Simulation summary

crystal  symmetry  functional  formation energy from the elements [eV atom⁻¹]
BaHgAsH  P4/nmm  LDA  -0.72
Cu₃Ir₄Ga₂  P3̄m1  r2SCAN  -0.10